Computed values

The Ca–N complex (CaHf–NO) in monoclinic hafnium oxide (charge +1, spin 1, on the O site with 3 Hf at a mean 2.08 Å, about C1 symmetry, nucleus: Ca with 6 O at 2.14 to 2.43 Å and 1 N at 2.37 Å, part of the defect, 2.37 Å from the atom with the most spin) was studied in r2SCAN on HSE06 geometries, where its quadrupole coupling eQVzz/h of ⁴³Ca equals -2.93 MHz and its net spin on the atom (in its Voronoi cell) equals 0.022 electrons.
Interstitial Ca in diamond cubic Si (Fd-3m) (charge 0, spin 1, about C3v symmetry, nucleus: Ca with 10 Si at 2.56 to 2.82 Å, part of the defect and with the most spin) was studied in PBEsol on HSE06 geometries (remark: probably depends on the cell's size), where its quadrupole coupling eQVzz/h of ⁴³Ca equals -0.33 MHz and its net spin on the atom (in its Voronoi cell) equals 0.100 electrons.
Within DD-PBE0 on HSE06 geometries, the Ca–Y complex (CaAl–YAl) in alpha-alumina (charge 0, spin 1/2, about C1 symmetry, nucleus: Ca with 6 O at 2.04 to 2.47 Å, part of the defect, 2.47 Å from the atom with the most spin) is found to have a quadrupole coupling eQVzz/h of ⁴³Ca of -6.12 MHz and a net spin on the atom (in its Voronoi cell) of -0.002 electrons.
Within HSE06, the Ca–vacancy complex (CaZr–VO) in m-zirconia (charge +1, spin 1/2, on the O site with 3 Zr at a mean 2.09 Å, about C1 symmetry, nucleus: Ca with 6 O at 2.21 to 2.33 Å, part of the defect, 2.27 Å from the atom with the most spin) (remark: this charge is never the stable one) is found to have a quadrupole coupling eQVzz/h of ⁴³Ca of -5.88 MHz, a field-gradient asymmetry η of 0.49, a net spin on the atom (in its Voronoi cell) of 0.000 electrons, a net s spin on the atom (in its PAW sphere) of -0.001 electrons and a net d spin on the atom (in its PAW sphere) of -0.001 electrons.
Within HSE06, the Ca–Hf complex (CaAl–HfAl) in wurtzite aluminum nitride (P6_3mc) (charge -1, spin 1/2, about C1 symmetry, nucleus: Ca with 4 N at 2.19 to 2.24 Å, part of the defect, 3.11 Å from the atom with the most spin) is found to have a quadrupole coupling eQVzz/h of ⁴³Ca of 1.39 MHz, a field-gradient asymmetry η of 0.62, a net spin on the atom (in its Voronoi cell) of 0.051 electrons, a net s spin on the atom (in its PAW sphere) of 0.001 electrons, a net p spin on the atom (in its PAW sphere) of 0.001 electrons and a net d spin on the atom (in its PAW sphere) of 0.022 electrons.
Within DD-PBE0 on HSE06 geometries, Ca on Ga's site next to Hf on Ga's site in beta-Ga2O3 (C2/m) (charge +1, spin 1/2, on the Ga site with 6 O at a mean 2.00 Å and the Ga site with 6 O at a mean 2.00 Å, about C1 symmetry, nucleus: Ca with 6 O at 2.15 to 2.31 Å, part of the defect, 2.29 Å from the atom with the most spin) is found to have a quadrupole coupling eQVzz/h of ⁴³Ca of -3.67 MHz and a net spin on the atom (in its Voronoi cell) of -0.001 electrons.